## ZnCdS2 in No. 160, neutral Cd vacancy defect, supercell of 28 atoms
DFT (PBE) results
remark: doubtful
net spin magnetisation per cell: 0.497 μ_B
maximum atom-resolved spin moment: 0.062 μ_B

## InAlPAs in Pmm2, S substituting for As, 12.5% S
DFT (PBE) results
remark: doubtful: the moment doesn't fit the electron count, so bands are partly filled on this k-mesh
net spin magnetisation per cell: 0.774 μ_B
maximum atom-resolved spin moment: 0.046 μ_B

## MgHgSe2 in No. 186, Sb atom occupying a Se lattice site (next to 1 Hg and 3 Mg), site fraction 1/16
DFT (PBEsol) results
remark: doubtful: the moment doesn't fit the electron count, so bands are partly filled on this k-mesh
net spin magnetisation per cell: 0.780 μ_B
maximum atom-resolved spin moment: 0.180 μ_B

## Al4P3As in No. 38, neutral Al-on-As antisite, supercell of 32 atoms
DFT (PBE) results
remark: doubtful: the moment doesn't fit the electron count, so bands are partly filled on this k-mesh
net spin magnetisation per cell: 1.332 μ_B
maximum atom-resolved spin moment: 0.107 μ_B